Simulation summary

Compound & Symmetry & Theory & Refractive index (RI) & Birefringence Δn & observed \\
\hline
α-sodium hexafluoroarsenate & - & r²SCAN, of the electrons alone, at long wavelengths & 1.358 & 0.002 & - \\
potassium iodate (KIO$_{3}$) & Pc & r²SCAN, of the electrons alone, at long wavelengths & 1.798 & 0.123 & KIO3 (triclinic, P1): refractive index = 1.8343 (single crystal, at 589 nm, greatest principal value, 298 K) \\
B$_{3}$KNa$_{2}$O$_{6}$ & P2$_{1}$/c & r²SCAN, of the electrons alone, at long wavelengths & 1.529 & 0.105 & - \\
AcSe$_{2}$Tl & I4$_{1}$/amd & r²SCAN, of the electrons alone & 2.688 & 0.260 & - \\
CsF$_{5}$Hf & P4/mmm & r²SCAN, of the electrons alone, at long wavelengths & 1.413 & 0.003 & - \\
thiogallate-type cadmium aluminum selenide & - & r²SCAN, of the electrons alone, at long wavelengths & 2.352 & 0.023 & - \\
barium metasilicate (BaSiO$_{3}$) & P2$_{1}$2$_{1}$2$_{1}$ & r²SCAN, of the electrons alone, at long wavelengths & 1.686 & 0.005 & refractive index = 1.67 \\
lithium magnesium germanate (Li$_{2}$MgGeO$_{4}$) & P4$_{1}$22 & r²SCAN, of the electrons alone, at long wavelengths & 1.811 & 0.021 & - \\
F$_{6}$Li$_{2}$Po & P$\bar{3}$1m & r²SCAN, of the electrons alone, at long wavelengths & 1.598 & 0.003 & - \\
molybdenum difluoride dioxide (MoO$_{2}$F$_{2}$) & Cc & r²SCAN, of the electrons alone & 1.737 & 0.089 & - \\
dilithium molybdate (Li$_{2}$MoO$_{4}$) & I$\bar{4}$ & r²SCAN, of the electrons alone, at long wavelengths & 1.671 & 0.075 & - \\
BBaNdO$_{4}$ & P$\bar{6}$2m & r²SCAN, of the electrons alone, at long wavelengths & 1.870 & 0.040 & - \\
F$_{6}$HfZn & P2$_{1}$/c & r²SCAN, of the electrons alone, at long wavelengths & 1.471 & 0.004 & - \\
B$_{2}$BeO$_{6}$Th & Pca2$_{1}$ & r²SCAN, of the electrons alone, at long wavelengths & 1.989 & 0.037 & - \\
NaInS2 & R-3m & r²SCAN, of the electrons alone, at long wavelengths & 2.311 & 0.323 & - \\
LiP$_{2}$SbSe$_{6}$ & P$\bar{3}$1c & r²SCAN, of the electrons alone, at long wavelengths & 2.786 & 0.790 & - \\